Calculated properties

| Crystal | Case | Theory | Remark | Result |
|---|---|---|---|---|
| amorphous Ga-Zn-O with Ga:Zn = 5:1 | Ga atom (neighbours O at 1.89, 1.95, 1.95, 1.99 and 2.02 Å; nearest metal Ga at 2.92 Å; 1.82 Å from the defect) at an O vacancy (charge +2; the missing O was bonded to 3 Ga; nearest metals Ga at 1.8 Å, Ga at 1.9 Å, Ga at 2.6 Å, Ga at 3.2 Å and Ga at 3.3 Å) | HSE06 ΔSCF on r2SCAN geometries | not checked against measurements; a learned potential made the glass; includes a lasting rearrangement of the glass; without the cell's charged background, about 0.2 eV higher per unit of positive charge | core-level Ga 2p binding-energy shift (relative to its element's mean in the defect-free film) 0.40 eV |
| Al2O3 layer on the (0001) surface of Al0.25Ga0.75N | Ga atom (bonded to 1 O at 1.93 Å and 3 N at 1.94 to 1.95 Å; bonded to the added O; 1.6 Å into the Al0.25Ga0.75N from the interface at the N face (000-1) of Al0.25Ga0.75N) at an N dangling bond (backed by three Ga) with O in place of the N (charge 0; 1.2 Å into the Al0.25Ga0.75N from the interface at the N face (000-1) of Al0.25Ga0.75N) in a stack | HSE06 ΔSCF | atoms' shifts narrowly missed their lab check; one small model of the interface; the glass has partly ordered | core-level Ga 2p binding-energy shift (relative to the mean line inside the Al0.25Ga0.75N without the defect) 0.37 eV |
| amorphous InGaZnO4 | Ga atom (with a share of the trapped electrons; neighbours O at 1.84, 1.91 and 1.91 Å; nearest metal In at 2.64 Å; 1.71 Å from the defect) at an O vacancy with one H 2.2 Å away (charge -1; as H on metal; the missing O was bonded to 1 In, 1 Ga and 1 Zn; the metals nearest to the vacant site are In at 1.6 Å, Ga at 1.7 Å, Zn at 2.5 Å, Zn at 2.7 Å and Ga at 3.7 Å) | LAK ΔSCF on r2SCAN geometries | not checked against measurements; a learned potential made the glass; metals trap two of the electrons, and in HSE06 such forms are almost never as stable as charge +1; without the cell's charged background, about 0.2 eV higher per unit of positive charge | core-level Ga 2p binding-energy shift (relative to its element's mean in the defect-free film) -0.16 eV |
| a-HfO2/a-InGaZnO4 stack | Ga atom (bonded to 4 O at 1.82 to 1.91 Å; 3.2 Å from the defect's centre; 4.0 Å into the amorphous InGaZnO4 from the interface) at an O vacancy (charge 0; 2.4 Å into the amorphous InGaZnO4 from the interface) in a stack | HSE06 ΔSCF | atoms' shifts narrowly missed their lab check; one small model of the interface; includes a wider rearrangement of the stack; atoms move off their sites | core-level Ga 2p binding-energy shift (relative to the same atom without the defect) 0.19 eV |
| amorphous In-Ga-Zn oxide (In:Ga:Zn = 2:3:1) | Ga atom (with a share of the trapped electrons; neighbours O at 1.84, 1.90 and 1.91 Å; nearest metal Ga at 2.43 Å; 4.59 Å from the defect) at an O vacancy holding one H (charge -1; as H on metal; the missing O was bonded to 2 In and 1 Ga; nearest metals In at 1.6 Å, Ga at 2.4 Å, In at 2.4 Å, Ga at 2.8 Å and Zn at 3.1 Å) | HSE06 ΔSCF on r2SCAN geometries | not checked against measurements; a learned potential made the glass; metals trap two of the electrons, and in HSE06 such forms are almost never as stable as charge +1; without the cell's charged background, about 0.2 eV higher per unit of positive charge | core-level Ga 2p binding-energy shift (relative to its element's mean in the defect-free film) -0.46 eV |
| amorphous In-Ga-O with In:Ga = 1:2 | Ga atom (with a share of the trapped electrons; neighbours O at 1.88, 1.96 and 2.00 Å; nearest metal In at 2.77 Å; 1.57 Å from the defect) at an O vacancy holding one H (charge -1; as H on metal; the missing O was bonded to 3 Ga; nearest metals Ga at 1.6 Å, In at 2.2 Å, Ga at 2.3 Å, Ga at 2.9 Å and Ga at 3.4 Å) | HSE06 ΔSCF on r2SCAN geometries | not checked against measurements; a learned potential made the glass; metals trap two of the electrons, and in HSE06 such forms are almost never as stable as charge +1; without the cell's charged background, about 0.2 eV higher per unit of positive charge | core-level Ga 2p binding-energy shift (relative to its element's mean in the defect-free film) -0.66 eV |
| amorphous In-Ga-O with In:Ga = 1:5 | Ga atom (neighbours O at 1.84, 1.85, 1.90 and 2.28 Å; H at 1.59 Å; nearest metal Ga at 2.99 Å; 1.59 Å from the defect) at an O vacancy holding one H (charge +1; as H on metal; the missing O was bonded to 3 Ga; nearest metals Ga at 1.8 Å, Ga at 2.0 Å, Ga at 2.1 Å, Ga at 3.1 Å and Ga at 3.6 Å) | HSE06 ΔSCF on r2SCAN geometries | not checked against measurements; a learned potential made the glass; without the cell's charged background, about 0.2 eV higher per unit of positive charge | core-level Ga 2p binding-energy shift (relative to its element's mean in the defect-free film) -0.44 eV |
| amorphous In-Ga-O with In:Ga = 2:1 | Ga atom (neighbours O at 1.87, 1.89, 1.90 and 1.93 Å; H at 1.86 Å; nearest metal In at 3.12 Å; 1.86 Å from the defect) at an O vacancy holding one H (charge -1; as H on metal; the missing O was bonded to 2 In and 1 Ga; nearest metals Ga at 1.9 Å, In at 2.1 Å, In at 2.3 Å, In at 3.2 Å and Ga at 3.3 Å) | LAK ΔSCF on r2SCAN geometries | not checked against measurements; a learned potential made the glass; metals trap two of the electrons, and in HSE06 such forms are almost never as stable as charge +1; without the cell's charged background, about 0.2 eV higher per unit of positive charge | core-level Ga 2p binding-energy shift (relative to its element's mean in the defect-free film) -0.08 eV |